Calculated properties

r²SCAN molecular dynamics gives the recoil ejection of SiF2(OH) from the surface of reconstructed amorphous SiO$_{2}$ with free OH, plus 5.5 HF per nm² (14.24 eV center-of-mass recoil of SiF$_{2}$(OH) along the outward normal, with its Si atom 1.40 Å below the highest atom and 1 Si-O bond to the substrate, cell area 1.45 nm², T = 0 K, one trajectory) (remark: a learned potential made the glass) a Δz(SiF$_{2}$(OH), t = 127.3 fs) of 3.52 Å, a Δz(SiF$_{2}$(OH), t = 164.8 fs) of 4.00 Å and a Δz(SiF$_{2}$(OH), t = 204.96 fs) of 4.52 Å. HSE06//r²SCAN+rVV10 gives the reaction O(surface) + 2 HF(g) → 2 F(surface) + H2O(g) on β-Ga$_{2}$O$_{3}$(010), fluorinated and reconstructed, carrying terminal plus bridging F after substitution of 0.7 O per nm² by 2 F apiece (periodic surface cell, 1.37 nm² in area) (remark: not checked against measurements; a rebuilt layer, which a real surface needn't reach) a mean reaction energy between zero coverage and this coverage of -0.72 eV. RPBE gives Al diffusion along the Σ3(111)[1$\bar{1}$0] symmetric tilt GB in fcc Ir (remark: the same calculation in r2SCAN missed its lab check) a segregation energy from the Ir lattice interior, most stable bulk site as reference (negative = stable segregation) of -0.14 eV. r²SCAN+rVV10 predicts that a regular Al-O bond near the interface of amorphous Al2O3 on amorphous SiO2 (0.1 Å into the amorphous Al2O3 from interface 2, total charge 0, reaction: Al-O + H2 → Al-H + H-O) (remark: one path at one site in one model; the bonds that change differ from those named; more than one step, with one saddle converged; not checked against measurements) has a transition-state energy relative to the isolated neutral site and gas-phase H$_{2}$ of 2.36 eV.